Calculated properties

## cubic Zn₃CdO₄ (Pm3̄m, no. 221)
MACE-MPA-0 (machine-learned potential) results
Hill shear modulus: 52.69 GPa
E_VRH: 141.9 GPa
max. Γ phonon freq. (computed cell): 507.5 1/cm
Hill-averaged Poisson ratio: 0.347
vL (polycrystal): 5.700 km s⁻¹
S-wave velocity of the polycrystalline material: 2.760 km s⁻¹

## trigonal TaNbC (P3m1, no. 156)
PET-MAD-S 1.6 (machine-learned potential) results
Hill shear modulus: 94.39 GPa
E_VRH: 249.6 GPa
C11: 395.7 GPa
C12: 137.2 GPa
C13: 156.2 GPa
C33: 416.3 GPa

## rhombohedral Cd₂Zn₂Te₃Se (R3m, no. 160)
PET-OMAD-S (machine-learned potential) results
Hill shear modulus: 17.50 GPa
E_VRH: 46.66 GPa
C11: 73.39 GPa
C12: 33.19 GPa
C13: 30.95 GPa
C33: 81.69 GPa

## cubic Ga₄AsP₃ (P4̄3m, no. 215)
GFN1-xTB (tight binding) results
Hill shear modulus: 36.07 GPa
E_VRH: 91.60 GPa
energy of mixing ΔE_mix (reference states: GaP and GaAs, both in space group F4̄3m): -15.86 meV per atom
Hill-averaged Poisson ratio: 0.270
Vickers hardness HV from an empirical formula: 5.447 GPa
vL (polycrystal): 5.306 km s⁻¹